Simulation summary

RbPrCdSe₃ (Cmcm)
functional: PBEsol
formation enthalpy: -1.31 eV per atom

Y₃ScBi₄O₁₂ (Pm)
functional: MACE-MPA-0 (machine-learned potential)
formation enthalpy: -2.41 eV per atom

TaNi4Al5 (P4/mmm)
functional: MACE-MPA-0 (machine-learned potential)
formation enthalpy: -0.59 eV per atom

hexagonal Mn₃Sn (P6₃/mmc)
functional: HSE06
remark: doubtful: it includes the strain energy of another functional's geometry
formation enthalpy: 0.04 eV per atom

Nb₁₀Sn₇ (P-31m)
functional: r2SCAN
formation enthalpy: -0.13 eV per atom

V₅NiSi₂ (P-4m2)
functional: LDA
remark: doubtful: it includes the strain energy of another functional's geometry
formation enthalpy: -0.48 eV per atom

Ta₆Ni₇ (R-3m)
functional: PET-OMat-S (machine-learned potential)
formation enthalpy: -0.26 eV per atom

NbPtIn (P-62m)
functional: AM05
remark: doubtful: it includes the strain energy of another functional's geometry
formation enthalpy: -0.30 eV per atom